Calculated properties

Calculations on lithium arsenide (Li$_3$As) (P6$_3$/mmc) with DFT-r2SCAN yield a single-axis rms displacement u$_{rms}$ (Li, 0 K) of 0.096 Å and a single-axis rms displacement u$_{rms}$ (As, 0 K) of 0.044 Å.